Simulation summary

We ran PBEsol on CuO₅Sr₃Zn (space group Imm2, #44) and found that its formation energy is -2.10 eV per atom. When Zr2ZnAl3 (space group R-3m) is calculated with r2SCAN, the formation energy is -0.59 eV per atom. When Ti6ZnTe2 (space group P-62m) is calculated with PET-OMAD-S (machine-learned potential), the formation energy is -0.43 eV per atom. When Ir₃Ti₄W (space group I4/mmm, #139) is calculated with HSE06 (remark: doubtful: it includes the strain energy of another functional's geometry), the formation energy is -0.87 eV per atom. We ran r2SCAN+D3(BJ) on InMg₂NaS₄ (space group I4̄2m, #121) (remark: doubtful: it includes the strain energy of another functional's geometry) and found that its formation energy is -1.41 eV per atom. We ran SevenNet-l3i5 (machine-learned potential) on Au₂Cu₃In (space group P6̄m2, #187) and found that its formation energy is 0.10 eV per atom. We ran MACE-MPA-0 (machine-learned potential) on In₂NSc₄ (space group I4/mmm, #139) and found that its formation energy is -0.81 eV per atom. When Ca4NiPt3Ga2 (space group Cm) is calculated with r2SCAN, the formation energy is -0.86 eV per atom. When KNa2H2F (space group Amm2) is calculated with HSE06 (remark: doubtful: it includes the strain energy of another functional's geometry), the formation energy is -1.04 eV per atom. We ran vdW-DF-C09 on Ti2TaMo3 (space group Cmmm) and found that its formation energy is -0.10 eV per atom. When rhombohedral BiAlO3 (space group R3c) is calculated with WC (remark: doubtful: it includes the strain energy of another functional's geometry), the formation energy is -2.15 eV per atom. We ran HSE06 on ordered Cd₀.₅Hg₀.₅Se (space group I4̄2d, #122) and found that its formation energy is -0.54 eV per atom. When AlCCl₄CuO (space group P1̄, #2) is calculated with r2SCAN+D3(BJ), the formation energy is -1.26 eV per atom. We ran HSE06 on C₄HgMgN₄S₄ (space group I4̄, #82) (remark: doubtful: it includes the strain energy of another functional's geometry) and found that its formation energy is -0.04 eV per atom. We ran HSE06 on GaLaNi (space group P4/nmm, #129) (remark: doubtful: it includes the strain energy of another functional's geometry) and found that its formation energy is -0.48 eV per atom. We ran PBEsol on C₃Sc₂Y₄ (space group C2/m, #12) and found that its formation energy is -0.37 eV per atom. When AgPtSc₂ (space group P4/mmm, #123) is calculated with RPA@r2SCAN, the formation energy is -0.77 eV per atom. We ran PET-OMat-S+D3(BJ) (machine-learned potential) on ordered ZnS₀.₈Te₀.₂ (space group I4̄, #82) and found that its formation energy is -0.75 eV per atom. When Be₂CdS₂Se₂Te₂Zn₃ (space group P1, #1) is calculated with r2SCAN, the formation energy is -0.74 eV per atom. We ran r2SCAN on CoNbPd (space group Imm2, #44) and found that its formation energy is -0.09 eV per atom. When Al₂Na₂SSe₂Te (space group C2, #5) is calculated with PBEsol, the formation energy is -0.96 eV per atom. We ran SevenNet-0 (machine-learned potential) on MgO₈S₂Sr (space group R3̄, #148) and found that its formation energy is -2.11 eV per atom. When YLaSi2 (space group Amm2) is calculated with SCAN, the formation energy is -0.81 eV per atom. We ran PBEsol on ordered Mg₀.₂₅Zn₀.₇₅O (space group I4/mmm, #139) and found that its formation energy is -1.72 eV per atom. When Hf₃S₅Se₃Ti (space group P3m1, #156) is calculated with optB86b-vdW (remark: doubtful: it includes the strain energy of another functional's geometry), the formation energy is -1.52 eV per atom. When GeInO₇SiY (space group P1, #1) is calculated with SevenNet-0+D3(BJ) (machine-learned potential), the formation energy is -2.52 eV per atom. We ran SevenNet-l3i5 (machine-learned potential) on PS₂Y₃ (space group Immm, #71) and found that its formation energy is -1.95 eV per atom. When ZrSnO4 (space group Cmmm) is calculated with RPA@r2SCAN, the formation energy is -2.77 eV per atom. When SeTi₃ (space group R3̄c, #167) is calculated with optB88-vdW (remark: doubtful: it includes the strain energy of another functional's geometry), the formation energy is -0.22 eV per atom. When GaLi₂O₄V (space group I4̄, #82) is calculated with PBEsol, the formation energy is -2.02 eV per atom. We ran HSE06+D3(BJ) on Mo₂PtS₈W (space group P6̄m2, #187) and found that its formation energy is -0.71 eV per atom. We ran vdW-DF-cx on Si₂TiV₂Zr (space group P4mm, #99) (remark: doubtful: it includes the strain energy of another functional's geometry) and found that its formation energy is -0.73 eV per atom.